DFT results

Compound & Space group & System & Theory & Remark & Substitutional energy [eV] \\
\hline
hexagonal PtNi3 & P63/mmc & cobalt substitutional on nickel, site fraction 1/18 & r2SCAN & - & -0.03 \\
rutile-type RuO2 & - & nitrogen substitutional on oxygen, site fraction 1/16 & SevenNet-l3i5 (machine-learned potential) & - & 2.77 \\
Ta2Nb2Ru & I4/mmm & Hf substituting for Ta, 1 in 10 & MACE-MPA-0 (machine-learned potential) & - & -0.26 \\
M'-LuTaO4 & - & hafnium substitutional on lutetium, site fraction 1/4 & r2SCAN+rVV10 & doubtful: it includes the strain energy of another functional's geometry & 2.12 \\
monoclinic CuCo2Sn2 & P2/c & nickel substitutional on cobalt (11-fold site), site fraction 1/12 & r2SCAN & - & -0.47 \\
cubic Y2IrRh & Fm-3m & gold substitutional on iridium, site fraction 1/8 & PET-OMat-S (machine-learned potential) & - & 0.04 \\
BaCu3O4 & Cmmm & Ge substituting for Cu (site 2 of 2), 1 in 12 & r2SCAN & - & -0.14 \\
monoclinic Ni3Al8 & C2/m & copper substitutional on nickel (next to 12 Al), site fraction 1/9 & PET-OMat-S (machine-learned potential) & - & 0.93 \\
rhombohedral Mg2CrMn3S8 & R-3m & arsenic substitutional on sulfur (next to 1 Mg and 3 Mn), site fraction 1/16 & r2SCAN & - & 1.46 \\
monoclinic ZrSn3S4Se4 & C2/m & tellurium substitutional on sulfur (next to 2 Sn and 1 Zr), site fraction 1/8 & LDA & doubtful: it includes the strain energy of another functional's geometry & 0.84 \\
monoclinic HfNb3CN2 & C2 & antimony substitutional on niobium (site 3 of 3), site fraction 1/15 & optB88-vdW & doubtful: it includes the strain energy of another functional's geometry & 4.85 \\
cubic ZnS & - & boron substitutional on zinc, site fraction 1/27 & r2SCAN-L & doubtful: it includes the strain energy of another functional's geometry & 3.69 \\
hexagonal GaTe & - & indium substitutional on tellurium, site fraction 1/16 & HSE06+D3(BJ) & - & 2.62 \\
orthorhombic Rb2CdGe & Cmcm & phosphorus substitutional on germanium, site fraction 1/8 & SG4 & doubtful: it includes the strain energy of another functional's geometry & -0.49 \\
hexagonal MgNiP & P63/mmc & tellurium substitutional on phosphorus, site fraction 1/8 & PBEsol & - & 1.15 \\
trigonal AlGeP & P3m1 & lead substitutional on germanium (next to 1 Al and 3 Ge), site fraction 1/8 & HSE06 & doubtful: it includes the strain energy of another functional's geometry & 1.24 \\
TaIr4Al5 & P4/mmm & In substituting for Al (site 2 of 3), 1 in 20 & r2SCAN+SOC & doubtful: it includes the strain energy of another functional's geometry & 1.68 \\
Zn3S2Se & P3m1 & As substituting for Se, 1 in 4 & r2SCAN & - & 2.05 \\
hexagonal Nb3S4 & P63/m & phosphorus substitutional on sulfur (6-fold site), site fraction 1/16 & LDA & doubtful: it includes the strain energy of another functional's geometry & 0.77 \\
CaGeO3 wollastonite & P-1 & copper substitutional on germanium (site 2 of 3), site fraction 1/6 & LDA & doubtful: it includes the strain energy of another functional's geometry & 6.37 \\
cubic Y2V2O7 & Fd-3m & molybdenum substitutional on yttrium, site fraction 1/8 & HSE06 & doubtful: it includes the strain energy of another functional's geometry & 6.57 \\
triclinic PbSnSe2 & P-1 & arsenic substitutional on selenium (next to 2 Pb and 4 Sn), site fraction 1/12 & LDA & doubtful: it includes the strain energy of another functional's geometry & 1.01 \\
hexagonal YMn6Sn6 & P6/mmm & iron substitutional on manganese, site fraction 1/18 & MACE-MPA-0 (machine-learned potential) & - & 0.16 \\
tetragonal Mn2B & I4/mcm & magnesium substitutional on manganese, site fraction 1/16 & SevenNet-0 (machine-learned potential) & - & 1.65 \\